Computed values

| crystal | space group | system | method | remark | result |
|---|---|---|---|---|---|
| diffusion of the interstitial C in bulk θ-CuAl2 | - | - | r²SCAN+rVV10 | the same calculation in r2SCAN missed its lab check | migration energy 0.84 eV |
| gaseous SeCl(OSiMe3) | - | name: chloro(trimethylsiloxo)selenium | G0W0@ωB97X-D3(BJ)//ωB97X-D3(BJ) | - | E_B of occupied level 7 (numbered from the HOMO, degenerate levels grouped) 13.4 eV; E_B of occupied level 8 (numbered from the HOMO, degenerate levels grouped) 13.8 eV; E_B of occupied level 9 (numbered from the HOMO, degenerate levels grouped) 14.4 eV; E_B of occupied level 10 (numbered from the HOMO, degenerate levels grouped) 14.9 eV; E_B of occupied level 11 (numbered from the HOMO, degenerate levels grouped) 14.9 eV; E_B of occupied level 12 (numbered from the HOMO, degenerate levels grouped) 16.7 eV |
| symmetric Σ5 [001] tilt grain boundary on the (210) plane of CsCl-type NiAl containing Si in place of Al | - | areal solute density 1.36 atoms/nm² | r2SCAN | - | minimum Si-Ni distance 2.31 Å; minimum Si-Al distance 2.84 Å; silicon solute charge by Bader partitioning 0.28 e; increase in normal expansion over the pure, solute-free grain boundary -0.01 Å |
| beta-silicon nitride | - | complex formed by Ti incorporated on the Si sublattice and C incorporated on the Si sublattice, M_tot = 0 μ_B at q = -2, M_tot = 1 μ_B at q = -3, metastable state at q = -3 | r2SCAN | the spin is unsure; such values missed their lab check | emission FWHM at 0 K for hole capture in charge state -3 0.52 eV |
| HZO (HfZrO4) | Pc, no. 7 | complex formed by Ti incorporated on the Hf sublattice and Al incorporated on the Hf sublattice, polar orthorhombic phase, Hf and Zr in alternate (001) planes, charge -2, spin 1/2, about C1 symmetry, nucleus: O with 2 Zr at 2.09 to 2.22 Å, 1 Al at 2.10 Å and 1 Ti at 2.12 Å, 2.12 Å from the atom with the most spin | PBEsol on HSE06 geometries | the sign means little, as η is near 1 | quadrupolar coupling constant χ of oxygen-17 0.88 MHz |
| saddle point for the gas-phase Sn(CH3)4 + Zn(C2H5)2 → Sn(C2H5)(CH3)3 + Zn(C2H5)(CH3) ligand-exchange reaction | - | on the S = 0 spin surface | ωB97X-D3(BJ) | - | d(Sn–C) of the breaking bond 2.58 Å; bond order (Mayer) of the Sn–C bond undergoing cleavage 0.35; d(Zn–C) of the breaking bond 2.13 Å; bond order (Mayer) of the Zn–C bond undergoing cleavage 0.57; forming Sn–C bond length 2.58 Å; MBO(Sn···C) for the bond being formed 0.37 |
| amorphous 5:1:6 indium-gallium-zinc oxide | - | O atom (bonded to 1 In, 1 Ga and 1 Zn at 1.82 to 2.16 Å), quenched structure 6, no defects | r2SCAN | such values missed their lab check; a learned potential made the glass | C_Q (e²qQ/h) of ¹⁷O 3.10 MHz; asymmetry parameter of the nuclear quadrupole interaction 0.56 |
| diamond cubic Si | Fd-3m | B on Si's site next to N on Si's site, net spin 0 μB at charge 0 and 1 μB at charge -1 | r2SCAN | from an extrapolated curve; such barriers missed their lab check, and real ones can be far lower | ΔE_b for hole capture, q = -1 (classical, from potential energy curves along the configuration coordinate) 0.99 eV |